Task: estimate the rSCAN result for K2NaH3Cl6 (C2/m) (remark: doubtful: it includes the strain energy of another functional's geometry).
Answer: mixing enthalpy with respect to R-3m KHCl2 and R-3m NaHCl2 3.517 meV per atom

Task: estimate the DFT-PBEsol result for KNa2H3Cl6 (C2/m, monoclinic).
Answer: mixing enthalpy with respect to R-3m KHCl2 and R-3m NaHCl2 3.112 meV per atom